Calculated properties

crystal & case & method & result \\
\hline
Sc(H₂PO₄)₂(H₂O)₄⁺ (aq) & octahedral, singlet, ligand bound by 2 phosphoryl O, protonated at phosphoryl O ×4; ligand, in any protonation state: phosphate & ωB97M-V/SMD//B3LYP-D4 with no outer waters & IAO net charge q(Sc) 1.44 e; mean q_IAO per H₂PO₄ ligand -0.59 e; average intrinsic atomic orbital (IAO) charge per coordinated water molecule 0.18 e; q_IAO(most positive H) 0.448 e \\
Sc(NO₃)(OH)(H₂O)₄⁺ (aq) & distorted pentagonal bipyramidal, singlet, ligand bound by 2 O; ligand, in any protonation state: nitrate & ωB97M-V/SMD//B3LYP-D4 with no outer waters & IAO net charge q(Sc) 1.40 e; Σq_IAO over the NO₃ ligand -0.65 e; average intrinsic atomic orbital (IAO) charge per coordinated water molecule 0.18 e; hydroxide ligand IAO charge -0.47 e; q_IAO(most positive H) 0.441 e \\